Q: What does r²SCAN give for GaAlZnCu2 in Fmm2, orthorhombic?
A: The calculated band gap is 0.00 eV.

Task: estimate the PBEsol result for a neutral Li-on-Ca antisite in LiCaAs in P4/nmm (24-atom cell, from the pure elements).
Answer: formation energy 1.65 eV

Q: What does PET-OMAD-S (machine-learned potential) give for Al4PtRu in R-3m, rhombohedral?
A: The bulk modulus is 123 GPa.

Q: What does HSE06 give for SnInAu2Cd2 in P-4m2, tetragonal?
A: The calculated band gap is 0.00 eV.

Task: estimate the PBEsol result for a Si_Al center in Al4ZnNi in Fddd, orthorhombic (1/16 substitution).
Answer: density of states within about 0.4 eV of the Fermi level 0.289 states/eV per atom

Task: estimate the r2SCAN+D3(BJ)-ATM result for Ta substituting for Zr in ZrIn2Ga in P4/mmm (1 in 8).
Answer: density of states within about 0.4 eV of the Fermi level 0.401 states/eV per atom

Q: What does LDA give for SnCdCl6 in R-3, rhombohedral?
A: The calculated band gap is 1.66 eV.

Q: What does r²SCAN give for a (10-10) slab of Pd3Ta in P63/mmc, hexagonal (14.2 Å thick)?
A: The work function is 4.75 eV.

Q: What does r²SCAN give for Al3B3As4Sb2 in P3m1, trigonal?
A: The bulk modulus is 84 GPa.

Task: estimate the PBEsol result for a Hf_Zr center (15-fold site) in AlZr3S in Cmcm, orthorhombic (1/18 substitution).
Answer: density of states within about 0.4 eV of the Fermi level 0.686 states/eV per atom

Q: What does HSE06 give for the (100) surface of Hf2NiZnN in P4/nmm (11.9 Å film)?
A: The calculated band gap is 0.00 eV.

Q: What does HSEsol give for Sn2Si4C3Ge3 in P1, triclinic?
A: The density of states within about 0.4 eV of the Fermi level is 0.156 states/eV per atom.

Task: estimate the PBEsol result for AlGa2AsP2 in C2, monoclinic.
Answer: mean distance from As to its 6 nearest neighbours 2.673 Å and mean distance from P to its 6 nearest neighbours 2.606 Å

Q: What does HSE06 give for a Br_S center in Sc3Te2S2 in P-1, triclinic (1/10 substitution) (remark: doubtful: it includes the strain energy of another functional's geometry)?
A: The substitution energy is 1.60 eV.

Task: estimate the r²SCAN result for a Zn_Mg center in SnMnMg in P4/nmm, tetragonal (1/8 substitution).
Answer: substitution energy 0.66 eV

Task: estimate the PBEsol result for a (010) slab of FeYbGe in C2/m, monoclinic (4.1 Å thick) (remark: doubtful).
Answer: density of states within about 0.2 eV of the Fermi level 2.192 states/eV per atom, spin polarisation near the Fermi level -47.10 % and largest spin moment on one atom 1.635 μB

Task: estimate the r2SCAN+D3(BJ)-ATM result for a (010) slab of Al2MoTi in Imm2, orthorhombic (12.6 Å thick).
Answer: surface energy 2.21 J/m2

Task: estimate the PBEsol result for ordered Mg0.5Cd0.5IrRhAl in P-4m2, tetragonal (remark: doubtful).
Answer: density of states within about 0.4 eV of the Fermi level 0.367 states/eV per atom

Task: estimate the HSE12s result for ordered V2Ge0.5Si0.5N in P-6m2, hexagonal.
Answer: calculated band gap 0.00 eV

Task: estimate the r²SCAN result for a (10-10) slab of In3Cu2Y3 in P-62m, hexagonal (6.5 Å thick).
Answer: work function 3.34 eV

Task: estimate the HSE06 result for a neutral Te-on-Ca antisite in Ca3LaY3Te8 in R-3m (30-atom cell, from the pure elements) (remark: doubtful: it includes the strain energy of another functional's geometry).
Answer: formation energy 2.65 eV

Task: estimate the r²SCAN result for a (101) slab of Zn4Cu4Ca in I4/m, tetragonal (3.8 Å thick).
Answer: work function 3.99 eV

Q: What does HISS+SOC give for the (11-20) surface of HgAsP in R3m (8.7 Å film)?
A: The calculated smallest direct gap is 0.368 eV.

Task: estimate the DD-RSH-CAM result for a Mn_Cr center in CrNa3H6 in R-3, rhombohedral (1/7 substitution).
Answer: calculated gap between filled and empty levels 5.979 eV, net spin moment of the cell 20 μB and largest spin moment on one atom 3.146 μB

Q: What does r2SCAN+rVV10 give for a Rh_Fe center in Al2Fe in Fddd, orthorhombic (1/16 substitution) (remark: doubtful: the moment doesn't fit the electron count, so bands are partly filled on this k-mesh)?
A: The net spin moment of the cell is 0.852 μB and the largest spin moment on one atom is 1.743 μB.

Task: estimate the PBEsol result for SnAg2Au in I-4m2, tetragonal.
Answer: density of states within about 0.4 eV of the Fermi level 0.255 states/eV per atom

Q: What does r²SCAN give for the (100) surface of Cr4Fe5 in I4/mmm (8.3 Å film) (remark: doubtful: the cells may be in different spin or electronic states, so their differences needn't come from the stated change)?
A: The magnetic moment is 1.63 μB/atom.

Task: estimate the r²SCAN result for a (110) slab of InPdPtZr in F-43m, cubic (6.9 Å thick).
Answer: surface energy 1.38 J/m2

Task: estimate the HISS+SOC result for a Te_Hf center in HfS3 (hafnium trisulfide) in P21/m, monoclinic (1/8 substitution).
Answer: calculated widest gap near the Fermi level 2.270 eV and calculated gap between filled and empty levels 2.270 eV
When undoped HfS3 (ZrSe3 type, P21/m) is measured, the optical gap is 2.8 eV (optical absorption).

Task: estimate the PBEsol+DMFT result for TiVO4 in Pnc2.
Answer: largest lasting moment of a d shell in the paramagnet 0.931 μB and largest instantaneous moment of a d shell 1.537 μB

Q: What does HISS give for the (11-20) surface of Y2PdAs2 in P63mc (4.2 Å film)?
A: The calculated smallest direct gap is 1.534 eV.

Q: What does PBEsol give for a (001) slab of CuPd3Fe in Cmcm, orthorhombic (7.7 Å thick)?
A: The magnetic moment is 0.83 μB/atom.